According to PBE, a neutral aluminum vacancy in trigonal AlInYN3 (P3m1) (supercell size: 24 atoms) (remark: doubtful: the moment doesn't fit the electron count, so bands are partly filled on this k-mesh) has a net spin moment of the cell of 1.489 μB and a largest spin moment on one atom of 0.321 μB.
At the PBE level, a neutral scandium vacancy (site 2 of 2) in tetragonal ordered Sc0.75Al0.25N (I4/mmm) (supercell size: 32 atoms) (remark: doubtful: the moment doesn't fit the electron count, so bands are partly filled on this k-mesh) shows a net spin moment of the cell of 0.759 μB and a largest spin moment on one atom of 0.061 μB.
According to r2SCAN, a neutral hafnium vacancy in tetragonal TiZr2HfO8 (I-4) (supercell size: 48 atoms) has a net spin moment of the cell of 4 μB and a largest spin moment on one atom of 0.743 μB.
According to PBEsol, a neutral nitrogen vacancy (site 1 of 4) in alpha-silicon nitride (supercell size: 28 atoms) has a net spin moment of the cell of 1 μB and a largest spin moment on one atom of 0.201 μB.
At the PBE level, a neutral germanium vacancy in scheelite zirconium germanate (supercell size: 24 atoms) (remark: doubtful) shows a net spin moment of the cell of 4 μB and a largest spin moment on one atom of 0.426 μB.
At the PBE level, Hg substituting for Sc in Cu2ScGaO4 (P-3m1) (1 in 4) shows a net spin moment of the cell of 0.998 μB and a largest spin moment on one atom of 0.086 μB.
At the PBE level, a palladium-on-copper substitution in orthorhombic CFTS (Fmm2) (substituted fraction x = 1/8) (remark: doubtful) shows a net spin moment of the cell of 0.004 μB and a largest spin moment on one atom of 2.844 μB.
At the r2SCAN+D3(BJ) level, a phosphorus-on-selenium substitution (site 2 of 3) in trigonal Ga2Tl2SSe3 (P3m1) (16.7% P substitution) (remark: doubtful) shows a net spin moment of the cell of 0.225 μB and a largest spin moment on one atom of 0.062 μB.
According to r2SCAN, C substituting for N in AlN (F-43m) (1 in 27) has a net spin moment of the cell of 1 μB and a largest spin moment on one atom of 0.358 μB.
According to r2SCAN, a lead-on-indium substitution (site 4 of 4) in monoclinic ordered In0.8Ga0.2P (Cm) (substituted fraction x = 1/12) (remark: doubtful) has a net spin moment of the cell of 0.377 μB and a largest spin moment on one atom of 0.056 μB.
According to r2SCAN+rVV10, a neutral Cu interstitial in K2NiO2 (I4/mmm) (under -1% of biaxial strain in the (001) plane, 25-atom cell) has a net spin moment of the cell of 9 μB and a largest spin moment on one atom of 1.294 μB.
According to PBEsol, a neutral lithium vacancy (6-fold site) in rhombohedral V3MnLi2O8 (R3) (supercell size: 28 atoms) has a net spin moment of the cell of 15 μB and a largest spin moment on one atom of 4.208 μB.
At the PBEsol+D3(BJ) level, a cadmium-on-sodium substitution in orthorhombic NaSi2N3 (Cmc2_1) (16.7% Cd substitution) (remark: doubtful: the moment doesn't fit the electron count, so bands are partly filled on this k-mesh) shows a net spin moment of the cell of 0.601 μB and a largest spin moment on one atom of 0.134 μB.
According to LDA, a neutral zinc vacancy in tetragonal CZTS (I-4) (supercell size: 32 atoms) (remark: doubtful: the moment doesn't fit the electron count, so bands are partly filled on this k-mesh) has a net spin moment of the cell of 0.545 μB and a largest spin moment on one atom of 0.041 μB.
At the LDA level, a neutral silicon vacancy (site 8 of 8) in monoclinic GeSi2 (Cm) (supercell size: 36 atoms) (remark: doubtful) shows a net spin moment of the cell of 0.227 μB and a largest spin moment on one atom of 0.036 μB.
At the PBEsol level, a sulfur-on-nitrogen substitution (next to 4 Ga) in tetragonal AlGa2N3 (I-4m2) (substituted fraction x = 1/15) (remark: doubtful: the moment doesn't fit the electron count, so bands are partly filled on this k-mesh) shows a net spin moment of the cell of 0.713 μB and a largest spin moment on one atom of 0.019 μB.